{"formula": "the gas-phase reaction Ni(CO)3(NMe3) → Ni(CO)2(NMe3) + CO", "xc": "a collision-limit estimate on ωB97M(2)//PBE0-D3(BJ)", "remark": "not checked against measurements", "log10 of an upper bound on the high-pressure rate constant in s⁻¹ (200 °C)": 3.3, "log10 of an upper bound on the high-pressure rate constant in s⁻¹ (300 °C)": 6.0, "log10 of an upper bound on the high-pressure rate constant in s⁻¹ (400 °C)": 7.9}
{"formula": "the gas-phase reaction SeH(nPr) → SeH + nPr", "xc": "a collision-limit estimate on r2SCAN-D4//PBE0-D3(BJ)", "remark": "not checked against measurements", "log10 of an upper bound on the high-pressure rate constant in s⁻¹ (200 °C)": -8.9, "log10 of an upper bound on the high-pressure rate constant in s⁻¹ (300 °C)": -4.2, "log10 of an upper bound on the high-pressure rate constant in s⁻¹ (400 °C)": -0.9}
{"formula": "gas-phase reaction [In(CF3)3]2 → 2 In(CF3)3", "xc": "a collision-limit estimate on ωB97M(2)//PBE0-D3(BJ)", "remark": "not checked against measurements; the dimer is a loose pair", "log10 of an upper bound on the high-pressure rate constant in s⁻¹ (200 °C)": 12.8}
{"formula": "gas-phase reaction PBr3 → PBr2 + Br", "xc": "a collision-limit estimate on PBE0-D3(BJ)", "remark": "not checked against measurements", "log10 of an upper bound on the high-pressure rate constant in s⁻¹ (200 °C)": -10.5, "log10 of an upper bound on the high-pressure rate constant in s⁻¹ (300 °C)": -5.7, "log10 of an upper bound on the high-pressure rate constant in s⁻¹ (400 °C)": -2.4}
{"formula": "gas-phase reaction [BaCl2]2 → 2 BaCl2", "xc": "a collision-limit estimate on ωB97M-V//PBE0-D3(BJ)", "remark": "not checked against measurements", "log10 of an upper bound on the high-pressure rate constant in s⁻¹ (200 °C)": -7.1, "log10 of an upper bound on the high-pressure rate constant in s⁻¹ (300 °C)": -2.6, "log10 of an upper bound on the high-pressure rate constant in s⁻¹ (400 °C)": 0.6}
{"formula": "the gas-phase reaction BCl2(NCO) → BCl2 + NCO", "xc": "a collision-limit estimate on CCSD(T)//PBE0-D3(BJ)", "remark": "not checked against measurements", "log10 of an upper bound on the high-pressure rate constant in s⁻¹ (200 °C)": -41.8, "log10 of an upper bound on the high-pressure rate constant in s⁻¹ (300 °C)": -31.3, "log10 of an upper bound on the high-pressure rate constant in s⁻¹ (400 °C)": -23.9}
{"formula": "the gas-phase reaction MnCp(CO)2(NMe3) → MnCp(CO)(NMe3) + CO", "xc": "a collision-limit estimate on r2SCAN-D4//PBE0-D3(BJ)", "remark": "not checked against measurements; a ground state's spin is unsure", "log10 of an upper bound on the high-pressure rate constant in s⁻¹ (200 °C)": -2.0, "log10 of an upper bound on the high-pressure rate constant in s⁻¹ (300 °C)": 1.8, "log10 of an upper bound on the high-pressure rate constant in s⁻¹ (400 °C)": 4.4}
{"formula": "gas-phase reaction CdI → Cd + I", "xc": "a collision-limit estimate on ωB97M-V//PBE0-D3(BJ)", "remark": "not checked against measurements", "log10 of an upper bound on the high-pressure rate constant in s⁻¹ (200 °C)": 3.2, "log10 of an upper bound on the high-pressure rate constant in s⁻¹ (300 °C)": 5.0, "log10 of an upper bound on the high-pressure rate constant in s⁻¹ (400 °C)": 6.3}
{"formula": "gas-phase reaction InH2(OMe) → InH2 + OMe", "xc": "a collision-limit estimate on PBE0-D3(BJ)", "remark": "not checked against measurements", "log10 of an upper bound on the high-pressure rate constant in s⁻¹ (200 °C)": -16.0, "log10 of an upper bound on the high-pressure rate constant in s⁻¹ (300 °C)": -10.1, "log10 of an upper bound on the high-pressure rate constant in s⁻¹ (400 °C)": -6.0}
{"formula": "gas-phase reaction La(vinyl)3 → La(vinyl)2 + vinyl", "xc": "a collision-limit estimate on CCSD(T)//PBE0-D3(BJ)", "remark": "not checked against measurements; the program warned about an electronic state", "log10 of an upper bound on the high-pressure rate constant in s⁻¹ (200 °C)": -17.5, "log10 of an upper bound on the high-pressure rate constant in s⁻¹ (300 °C)": -11.2, "log10 of an upper bound on the high-pressure rate constant in s⁻¹ (400 °C)": -6.7}
{"formula": "the gas-phase reaction Zr(NMe2)3(hfac) → Zr(NMe2)3 + hfac", "case": "hfac: hexafluoroacetylacetonato", "xc": "a collision-limit estimate on r2SCAN-D4//PBE0-D3(BJ)", "remark": "not checked against measurements", "log10 of an upper bound on the high-pressure rate constant in s⁻¹ (200 °C)": -36.5, "log10 of an upper bound on the high-pressure rate constant in s⁻¹ (300 °C)": -26.4, "log10 of an upper bound on the high-pressure rate constant in s⁻¹ (400 °C)": -19.4}
{"formula": "the gas-phase reaction TaCl4(O2CH) → TaCl4 + O2CH", "xc": "a collision-limit estimate on r2SCAN-D4//PBE0-D3(BJ)", "remark": "not checked against measurements", "log10 of an upper bound on the high-pressure rate constant in s⁻¹ (200 °C)": -21.8, "log10 of an upper bound on the high-pressure rate constant in s⁻¹ (300 °C)": -14.6, "log10 of an upper bound on the high-pressure rate constant in s⁻¹ (400 °C)": -9.5}